DFT results

trigonal Li2ScAlO4 (lithium scandium aluminum oxide) in P-3m1, No. 164 by r²SCAN (remark: without LO-TO splitting) => highest optical phonon frequency at Γ 954 1/cm
orthorhombic GeSnO3 in Amm2, No. 38 by PBE => heat of formation -1.2 eV/atom
cubic Sc3InN4 (scandium indium nitride) in Pm-3m, No. 221, -0.8% (001) biaxial strain by PBE => hole effective mass (harmonic mean over directions) 0.548 m_e, strain-induced change in total energy 1.947 meV per atom, direction-averaged in-plane stress σ_ip (positive for tension) -3.127 GPa
Al2Ge4O11 in P-1, +0.5% uniaxial strain along [010] by HSE06@PBE => computed E_g (direct) 4.209 eV
orthorhombic Li3RuC4 (lithium ruthenium carbide) in Immm, No. 71 by PBEsol => theoretical density 3.462 g/cm3, nearest-neighbor distance averaged over all atoms 1.748 angstrom, a-axis length 3.296 angstrom, length of lattice vector b 4.396 angstrom, c lattice constant 11.25 angstrom, average distance from the Li site to the atoms in its nearest-neighbour shell 2.302 angstrom
Sn2Ge2S3Te, 2D sheet by SCAN (remark: doubtful: it includes the strain energy of another functional's geometry) => heat of formation -0.2 eV/atom
cubic Pd-Cu-Ni-Sn compound PdCuNiSn in F-43m, No. 216, at 2.5 GPa by PBE => DOS within ~0.2 eV of E_F 0.511 states/eV per atom, Fermi-surface average of v_F 6.914 10⁵ m/s
rhombohedral YLuO3 (yttrium lutetium oxide) in R3c, No. 161, under uniaxial strain of -0.75% in the [11-20] direction by PBE0 => computed E_g (direct) 6.841 eV
tetragonal LaIrP (lanthanum iridium phosphide) in I41md, No. 109, -2.25% (110) biaxial strain by rev-vdW-DF2 (remark: without LO-TO splitting) => highest optical phonon frequency at Γ 348 1/cm
trigonal Hg2Cd4SSe5 in P3m1, No. 156, under uniaxial strain of -1% in the [0001] direction by mBJ => computed E_g (direct) 0.990 eV
Ga3Pb in Pm-3m by PET-OMat-S (machine-learned potential) => heat of formation 0.1 eV/atom
tetragonal TlTcO4 (thallium technetium oxide) in I41/a, No. 88 by MS2 => hole effective mass (harmonic mean over directions) 1.084 m_e
MnFeCo2Ni4 in Pmm2 by PBEsol => cell volume per atom 11 Å³/atom
rhombohedral ZrTi2MoN4 (zirconium titanium molybdenum nitride) in R3m, No. 160, +3.6% (10-10) biaxial strain by PET-MAD-S 1.6 (machine-learned potential) => cell volume per atom 11 Å³/atom
NbSe2 in P63/mmc by PBE+D3(BJ) => a-axis length 3.424 angstrom, c lattice constant 12.16 angstrom, theoretical density 6.746 g/cm3, nearest-neighbor distance averaged over all atoms 2.593 angstrom; vs measured: a = 3.444, c = 12.552 Å (2Ha-NbS2 type), density = 6.3 g/cm³ (hexagonal, 298 K)
trigonal W3Mo5N8 (tungsten molybdenum nitride) in P3m1, No. 156, at 6 GPa by r²SCAN => DOS within ~0.4 eV of E_F 0.344 states/eV per atom
tetragonal Ga-Al-Bi compound GaAlBi2 in P-4m2, No. 115 by PBEsol (remark: doubtful) => elastic stiffness constant C44 21.09 GPa, Voigt-Reuss-Hill Poisson ratio ν_VRH 0.308, isotropic aggregate V_P 3.167 km/s, polycrystalline transverse sound velocity 1.667 km/s, Θ_D (elastic) 175.0 K
delafossite CuAlO2 in R-3m, -1.6% biaxial strain in the (0001) plane by r²SCAN => strain-induced change in total energy 7.012 meV per atom, direction-averaged in-plane stress σ_ip (positive for tension) -6.545 GPa
Tl3AsO3 in R3m by PBEsol (remark: doubtful: the cell is unstable against strain in DFT) => elastic stiffness constant C11 20.99 GPa, elastic stiffness constant C12 30.02 GPa, elastic stiffness constant C13 11.93 GPa, elastic stiffness constant C33 38.69 GPa, elastic stiffness constant C44 -5.09 GPa
rhombohedral InAl3P4 (indium aluminum phosphide) in R3m, No. 160, +1.5% (10-10) biaxial strain by WC => electron effective mass 0.34 m_e
hcp Pd in P63/mmc by PET-MAD-S 1.6 (machine-learned potential) => elastic stiffness constant C44 34.93 GPa
monoclinic PtPdSi2 (platinum palladium silicide) in Cc, No. 9 by PBE => cell volume per atom 15 Å³/atom
Ti2GeO6 in C222, +2.4% uniaxial strain along [100] by GW (G₀W₀@PBE) => computed E_g (direct) 6.256 eV
tetragonal SrCaTi2O6 (strontium calcium titanium oxide) in P4/mmm, No. 123, at the lattice parameters of BaCaTi2O6 by r²SCAN => electron effective mass 0.62 m_e